Relaxed structures from a DFT study of interstitial B at the 30° Shockley partial in C (Fd-3m)

They can include metastable forms and reference structures, such as a clean host or a free molecule. Learned potentials proposed many of the starting structures, and made any amorphous part.

The defect in the dipole's cell (BC576, net moment 1 μB), relaxed in r2SCAN:
577
Lattice="13.4648 -12.3769 0.6472 12.7765 12.3769 -0.4994 0 0 10.0687" pbc="T T T"
C 7.854 5.918 -0.188
C 10.813 3.851 -0.063
C 16.619 4.383 -0.071
C 12.255 5.91 -0.061
C 16.609 5.914 -0.084
C 9.324 6.434 -0.127
C 13.709 6.422 -0.054
C 18.054 6.434 -0.124
C 9.334 7.992 -0.116
C 10.81 8.494 -0.06
C 9.403 1.782 -0.027
C 13.776 1.8 0.012
C 10.849 2.309 -0.021
C 15.211 2.32 -0.008
C 15.18 3.86 -0.042
C 12.267 4.368 -0.049
C 13.717 7.962 -0.042
C 15.168 8.471 -0.047
C 10.843 10.04 -0.012
C 15.191 10.01 -0.012
C 12.325 10.55 0.02
C 8.117 -0.292 0.132
C 12.399 -0.262 0.084
C 9.509 0.237 0.074
C 13.832 0.256 0.066
C 8.142 -1.853 0.205
C 6.735 -3.94 0.313
C 6.734 -2.454 0.303
C 5.279 -4.428 0.375
C 19.853 -3.829 0.367
C 19.852 -2.247 0.353
C 3.85 -1.86 0.465
C 21.381 -1.757 0.593
C 3.886 -0.282 0.556
C 2.506 0.251 0.619
C 2.631 1.815 0.739
C 25.886 -0.259 0.76
C 24.476 0.275 0.801
C 4.13 2.316 0.801
C 4.162 3.862 0.86
C 21.545 -0.187 1.004
C 21.673 2.428 1.031
C 21.682 3.937 1.032
C 5.644 4.357 0.972
C 7.12 6.444 1.033
C 20.233 1.93 1.146
C 8.607 3.841 1.131
C 18.781 4.431 1.131
C 18.778 5.942 1.119
C 6.026 -0.436 1.199
C 7.183 1.744 1.151
C 8.639 2.294 1.182
C 17.367 2.347 1.22
C 13.003 3.854 1.222
C 17.346 3.885 1.183
C 10.07 4.364 1.169
C 14.449 4.37 1.215
C 10.061 5.913 1.154
C 14.437 5.908 1.203
C 11.525 6.425 1.188
C 15.884 6.423 1.186
C 11.536 7.97 1.203
C 15.888 7.955 1.193
C 13 8.48 1.225
C 14.571 -0.256 1.339
C 18.894 -0.207 1.332
C 7.347 0.202 1.349
C 11.659 0.251 1.332
C 15.995 0.266 1.319
C 11.594 1.794 1.264
C 15.943 1.813 1.259
C 13.036 2.313 1.258
C 13.034 10.023 1.267
C 14.493 10.537 1.272
C 11.762 -10.529 1.393
C 13.214 -10.022 1.39
C 13.244 -8.479 1.432
C 14.705 -7.972 1.446
C 13.235 -3.857 1.441
C 13.2 -2.317 1.408
C 10.288 -1.814 1.417
C 14.641 -1.8 1.4
C 10.228 -0.272 1.359
C 10.355 -7.944 1.481
C 10.356 -6.417 1.487
C 14.714 -6.428 1.464
C 11.803 -5.907 1.463
C 16.177 -5.919 1.493
C 11.789 -4.372 1.452
C 16.167 -4.371 1.483
C 8.886 -3.879 1.498
C 17.63 -3.85 1.52
C 8.861 -2.343 1.464
C 17.597 -2.301 1.476
C 6.008 -1.909 1.549
C 19.056 -1.75 1.508
C 20.222 0.448 1.511
C 19.117 -6.453 1.612
C 7.454 -5.928 1.568
C 7.45 -4.412 1.559
C 20.595 -4.366 1.672
C 4.556 -3.916 1.658
C 4.571 -2.393 1.67
C 22.08 -3.872 1.78
C 22.118 -2.327 1.837
C 4.738 0.213 1.791
C 23.618 -1.819 1.908
C 1.79 -0.271 1.859
C 0.377 0.26 1.895
C 23.757 -0.25 2.044
C 4.865 1.764 2.055
C 22.38 0.288 2.155
C 22.398 1.875 2.223
C 6.386 2.246 2.299
C 6.385 3.821 2.28
C 7.858 4.352 2.348
C 20.958 4.441 2.308
C 7.856 5.914 2.329
C 19.505 2.461 2.388
C 19.501 3.948 2.372
C 16.621 4.384 2.45
C 16.61 5.916 2.436
C 9.329 6.425 2.392
C 18.055 6.437 2.397
C 9.342 7.974 2.405
C 18.124 0.287 2.547
C 9.394 1.78 2.493
C 13.777 1.8 2.531
C 18.097 1.852 2.475
C 10.846 2.307 2.497
C 15.212 2.321 2.512
C 10.812 3.849 2.454
C 15.181 3.861 2.477
C 12.266 4.366 2.468
C 12.256 5.909 2.456
C 13.711 6.422 2.464
C 13.72 7.962 2.476
C 10.818 8.483 2.462
C 15.174 8.473 2.47
C 10.861 10.027 2.511
C 15.205 10.014 2.503
C 12.332 10.544 2.542
C 13.921 -10.548 2.63
C 12.404 -0.261 2.602
C 16.728 -0.243 2.596
C 9.469 0.239 2.605
C 13.835 0.257 2.585
C 11.058 -10.004 2.682
C 15.39 -10.035 2.653
C 11.076 -8.466 2.716
C 15.426 -8.492 2.704
C 12.526 -7.96 2.702
C 12.53 -6.422 2.716
C 13.984 -5.912 2.718
C 9.617 -4.382 2.745
C 13.971 -4.372 2.709
C 11.057 -3.862 2.711
C 15.424 -3.858 2.719
C 11.026 -2.323 2.678
C 15.388 -2.316 2.682
C 8.119 -1.834 2.728
C 12.46 -1.804 2.655
C 16.834 -1.79 2.688
C 8.025 -0.301 2.66
C 16.9 -7.989 2.752
C 8.182 -6.426 2.805
C 16.911 -6.437 2.77
C 9.629 -5.911 2.758
C 18.382 -5.927 2.833
C 18.381 -4.364 2.816
C 6.715 -3.896 2.836
C 6.7 -2.352 2.825
C 5.275 -4.417 2.896
C 19.858 -3.836 2.88
C 19.862 -2.266 2.861
C 3.886 -1.859 2.98
C 21.406 -1.786 3.084
C 3.992 -0.302 3.062
C 2.555 0.245 3.12
C 20.279 0.436 3.188
C 25.887 -0.263 3.282
C 21.604 -0.221 3.315
C 24.479 0.266 3.318
C 2.643 1.81 3.251
C 4.136 2.308 3.313
C 4.164 3.858 3.374
C 21.684 2.408 3.505
C 21.688 3.926 3.532
C 5.644 4.354 3.487
C 7.12 6.439 3.549
C 20.262 1.906 3.561
C 8.603 3.836 3.65
C 18.781 5.934 3.641
C 7.161 1.736 3.678
C 8.631 2.287 3.702
C 17.378 2.339 3.737
C 13.003 3.854 3.74
C 17.352 3.878 3.703
C 10.07 4.359 3.688
C 14.449 4.37 3.733
C 18.788 4.413 3.652
C 10.062 5.904 3.672
C 14.436 5.908 3.721
C 11.526 6.421 3.707
C 15.883 6.422 3.705
C 11.539 7.964 3.722
C 15.886 7.953 3.713
C 13.002 8.477 3.743
C 18.971 -0.208 3.771
C 11.662 0.251 3.842
C 16.004 0.264 3.838
C 11.595 1.795 3.78
C 15.95 1.81 3.778
C 13.037 2.313 3.775
C 13.039 10.02 3.784
C 14.497 10.536 3.788
C 11.761 -10.538 3.907
C 13.213 -10.024 3.906
C 13.243 -8.481 3.949
C 13.2 -2.318 3.925
C 10.29 -1.814 3.93
C 14.641 -1.801 3.918
C 10.234 -0.27 3.867
C 14.575 -0.257 3.86
C 7.271 0.201 3.934
C 10.356 -7.95 3.994
C 14.704 -7.972 3.963
C 10.356 -6.421 4.002
C 14.714 -6.429 3.981
C 11.803 -5.909 3.98
C 16.177 -5.919 4.01
C 11.789 -4.373 3.97
C 16.168 -4.371 3.998
C 8.887 -3.88 4.01
C 13.234 -3.858 3.958
C 17.634 -3.849 4.034
C 8.863 -2.344 3.977
C 17.606 -2.298 3.986
C 19.08 -1.749 4.008
C 19.117 -6.457 4.127
C 7.455 -5.931 4.078
C 7.449 -4.413 4.068
C 20.594 -4.373 4.186
C 4.551 -3.919 4.182
C 4.561 -2.4 4.208
C 5.983 -1.906 4.161
C 22.08 -3.884 4.29
C 22.116 -2.339 4.335
C 23.613 -1.824 4.419
C 1.8 -0.273 4.366
C 4.659 0.218 4.376
C 0.385 0.257 4.401
C 5.97 -0.434 4.524
C 23.724 -0.255 4.542
C 22.302 0.289 4.553
C 4.843 1.773 4.585
C 22.372 1.855 4.708
C 6.377 2.257 4.82
C 6.38 3.823 4.799
C 20.963 4.419 4.818
C 7.855 5.91 4.845
C 19.548 2.338 4.899
C 19.527 3.889 4.884
C 7.856 4.351 4.866
C 9.329 6.419 4.907
C 18.055 6.431 4.913
C 9.341 7.961 4.916
C 18.217 0.287 5.048
C 9.402 1.782 5.008
C 13.778 1.799 5.047
C 18.127 1.824 4.986
C 10.849 2.309 5.014
C 15.214 2.319 5.027
C 10.813 3.85 4.972
C 15.182 3.859 4.993
C 12.267 4.367 4.987
C 16.622 4.38 4.965
C 12.255 5.908 4.975
C 16.61 5.912 4.952
C 13.71 6.421 4.982
C 13.717 7.961 4.995
C 10.815 8.481 4.977
C 15.168 8.47 4.989
C 10.853 10.026 5.026
C 15.192 10.01 5.024
C 13.923 -10.55 5.144
C 12.399 -0.262 5.12
C 16.772 -0.249 5.098
C 9.508 0.237 5.109
C 13.833 0.255 5.101
C 12.329 10.543 5.057
C 11.046 -10.018 5.191
C 15.392 -10.038 5.168
C 11.07 -8.475 5.23
C 15.426 -8.494 5.219
C 12.522 -7.966 5.218
C 12.529 -6.425 5.233
C 13.983 -5.914 5.235
C 13.971 -4.373 5.225
C 11.055 -3.863 5.229
C 15.425 -3.859 5.235
C 11.023 -2.324 5.195
C 15.391 -2.315 5.195
C 8.142 -1.853 5.241
C 12.459 -1.805 5.172
C 16.841 -1.793 5.199
C 8.116 -0.292 5.167
C 16.9 -7.992 5.267
C 8.181 -6.433 5.319
C 16.91 -6.44 5.285
C 9.627 -5.915 5.274
C 18.38 -5.931 5.349
C 9.615 -4.384 5.262
C 18.377 -4.368 5.33
C 6.735 -3.94 5.35
C 6.734 -2.454 5.339
C 5.279 -4.429 5.412
C 19.852 -3.842 5.392
C 19.853 -2.267 5.365
C 3.85 -1.86 5.501
C 21.399 -1.803 5.559
C 3.885 -0.282 5.593
C 21.589 -0.236 5.724
C 2.505 0.25 5.656
C 25.886 -0.265 5.789
C 24.473 0.261 5.821
C 2.629 1.814 5.775
C 4.129 2.315 5.836
C 4.16 3.86 5.894
C 21.678 2.387 6.031
C 21.684 3.91 6.047
C 5.641 4.354 6.006
C 18.784 5.927 6.149
C 7.115 6.435 6.065
C 6.026 -0.437 6.235
C 7.183 1.744 6.186
C 20.264 1.856 6.17
C 8.638 2.294 6.218
C 17.384 2.334 6.246
C 8.606 3.841 6.167
C 17.355 3.873 6.213
C 10.07 4.363 6.207
C 14.45 4.369 6.249
C 18.793 4.403 6.157
C 10.061 5.91 6.192
C 14.437 5.907 6.238
C 11.524 6.424 6.226
C 15.884 6.421 6.221
C 11.534 7.97 6.242
C 15.888 7.954 6.228
C 18.934 -0.234 6.344
C 16.016 0.263 6.343
C 11.594 1.794 6.299
C 15.954 1.807 6.288
C 13.038 2.312 6.292
C 13.003 3.853 6.257
C 12.998 8.48 6.263
C 13.031 10.024 6.305
C 14.49 10.537 6.31
C 11.755 -10.544 6.419
C 13.209 -10.027 6.42
C 13.201 -2.318 6.441
C 14.644 -1.801 6.432
C 10.228 -0.272 6.394
C 14.582 -0.258 6.368
C 7.346 0.202 6.384
C 11.659 0.251 6.367
C 20.306 0.334 6.351
C 13.241 -8.484 6.464
C 10.352 -7.958 6.509
C 14.702 -7.975 6.48
C 10.354 -6.426 6.518
C 14.712 -6.432 6.498
C 11.801 -5.912 6.496
C 16.174 -5.923 6.526
C 11.789 -4.374 6.486
C 16.164 -4.376 6.515
C 8.886 -3.881 6.532
C 13.235 -3.859 6.475
C 17.624 -3.86 6.55
C 8.861 -2.344 6.499
C 17.592 -2.312 6.498
C 10.288 -1.815 6.452
C 19.044 -1.781 6.525
C 19.113 -6.46 6.645
C 7.456 -5.936 6.6
C 7.45 -4.416 6.594
C 6.008 -1.909 6.585
C 20.584 -4.383 6.7
C 4.556 -3.916 6.692
C 4.571 -2.393 6.706
C 22.075 -3.899 6.792
C 22.091 -2.376 6.814
C 4.737 0.213 6.826
C 23.598 -1.826 6.934
C 1.782 -0.271 6.896
C 0.363 0.259 6.931
C 22.382 0.303 6.987
C 23.731 -0.261 7.056
C 4.864 1.764 7.091
C 22.394 1.847 7.219
C 6.385 2.246 7.334
C 6.384 3.821 7.315
C 20.962 4.418 7.335
C 19.516 2.412 7.419
C 19.511 3.918 7.398
C 7.857 4.353 7.384
C 7.853 5.916 7.365
C 9.324 6.431 7.43
C 18.057 6.431 7.427
C 9.333 7.985 7.437
C 9.394 1.781 7.527
C 18.105 1.837 7.505
C 10.846 2.307 7.533
C 15.217 2.318 7.542
C 10.811 3.85 7.49
C 15.184 3.858 7.509
C 12.266 4.367 7.503
C 16.624 4.379 7.48
C 12.255 5.909 7.492
C 16.612 5.913 7.467
C 13.71 6.422 7.498
C 13.718 7.963 7.511
C 10.807 8.492 7.498
C 15.173 8.473 7.505
C 10.839 10.04 7.544
C 15.203 10.015 7.538
C 12.406 -0.262 7.634
C 16.744 -0.247 7.62
C 9.469 0.239 7.639
C 13.84 0.256 7.615
C 18.152 0.285 7.575
C 13.78 1.799 7.563
C 12.316 10.55 7.577
C 13.912 -10.55 7.664
C 11.049 -10.011 7.707
C 15.385 -10.037 7.688
C 11.071 -8.473 7.746
C 15.423 -8.494 7.738
C 12.522 -7.964 7.735
C 12.528 -6.425 7.749
C 13.971 -4.373 7.743
C 11.057 -3.864 7.745
C 11.026 -2.325 7.712
C 15.39 -2.317 7.714
C 12.462 -1.805 7.688
C 16.837 -1.793 7.717
C 8.025 -0.301 7.694
B 21.142 -0.296 7.651
C 16.896 -7.993 7.786
C 8.184 -6.439 7.835
C 16.906 -6.444 7.804
C 9.628 -5.918 7.79
C 13.982 -5.914 7.752
C 9.617 -4.386 7.778
C 18.365 -4.384 7.849
C 15.424 -3.859 7.753
C 8.119 -1.835 7.762
C 18.372 -5.937 7.867
C 5.277 -4.42 7.928
C 6.716 -3.899 7.869
C 19.823 -3.866 7.91
C 6.701 -2.354 7.859
C 19.809 -2.322 7.87
C 3.884 -1.859 8.015
C 21.278 -1.862 7.961
C 3.989 -0.302 8.097
C 2.551 0.245 8.155
C 25.86 -0.258 8.321
C 2.64 1.81 8.286
C 4.134 2.308 8.348
C 24.434 0.278 8.355
C 4.163 3.858 8.409
C 5.644 4.355 8.522
C 21.677 2.39 8.561
C 21.687 3.915 8.568
C 7.117 6.444 8.586
C 7.161 1.737 8.713
C 20.215 1.964 8.666
C 8.632 2.288 8.737
C 8.603 3.839 8.685
C 17.351 3.877 8.734
C 10.068 4.363 8.723
C 18.787 4.412 8.681
C 10.059 5.913 8.707
C 18.782 5.932 8.668
C 11.523 6.426 8.742
C 15.883 6.421 8.737
C 15.886 7.952 8.745
C 20.136 0.517 8.791
C 11.596 1.794 8.814
C 15.948 1.809 8.809
C 13.038 2.313 8.808
C 17.375 2.34 8.769
C 13.003 3.854 8.773
C 14.449 4.369 8.765
C 14.437 5.907 8.754
C 11.533 7.972 8.756
C 12.998 8.481 8.777
C 13.031 10.025 8.816
C 14.493 10.538 8.821
C 11.742 -10.532 8.942
C 13.204 -10.024 8.941
C 10.235 -0.271 8.901
C 14.577 -0.257 8.891
C 18.871 -0.202 8.867
C 11.663 0.251 8.875
C 16.005 0.264 8.869
C 13.239 -8.481 8.983
C 10.354 -7.953 9.028
C 14.702 -7.973 8.998
C 10.355 -6.423 9.036
C 14.712 -6.429 9.016
C 11.802 -5.91 9.014
C 16.175 -5.921 9.045
C 11.789 -4.373 9.004
C 16.166 -4.372 9.035
C 8.887 -3.881 9.043
C 13.235 -3.858 8.992
C 8.863 -2.344 9.01
C 13.2 -2.318 8.959
C 17.599 -2.302 9.026
C 10.29 -1.815 8.963
C 14.642 -1.801 8.951
C 7.271 0.201 8.968
C 7.456 -5.935 9.108
C 7.45 -4.416 9.099
C 17.628 -3.854 9.071
C 19.064 -1.755 9.05
C 19.115 -6.456 9.163
C 20.583 -4.365 9.222
C 4.552 -3.92 9.214
C 4.561 -2.4 9.241
C 5.983 -1.906 9.194
C 21.246 -0.049 9.162
C 22.061 -3.849 9.321
C 22.074 -2.274 9.351
C 23.574 -1.791 9.449
C 1.794 -0.271 9.399
C 4.659 0.219 9.409
C 0.374 0.261 9.436
C 5.97 -0.434 9.557
C 23.693 -0.226 9.61
C 4.844 1.774 9.619
C 22.383 1.926 9.818
C 6.381 3.825 9.833
C 22.331 0.421 9.857
C 6.378 2.258 9.854
C 19.508 3.927 9.934
C 7.857 4.355 9.901
C 20.959 4.427 9.859
C 18.1 1.844 10.035
C 19.51 2.411 9.965
C 18.155 0.294 10.117
C 13.918 -10.548 10.178
C 11.052 -9.986 10.243
C 15.39 -10.036 10.202
C 11.023 -2.323 10.229
C 15.389 -2.315 10.233
C 12.459 -1.804 10.206
C 16.836 -1.79 10.241
C 16.741 -0.244 10.152
C 11.076 -8.459 10.269
C 15.426 -8.493 10.254
C 12.525 -7.957 10.254
C 16.9 -7.991 10.302
C 12.531 -6.421 10.268
C 16.911 -6.438 10.321
C 9.627 -5.913 10.308
C 13.984 -5.911 10.27
C 9.615 -4.382 10.296
C 13.971 -4.371 10.26
C 11.055 -3.862 10.263
C 15.424 -3.858 10.271
C 8.181 -6.429 10.353
C 18.381 -5.927 10.386
C 18.378 -4.361 10.369
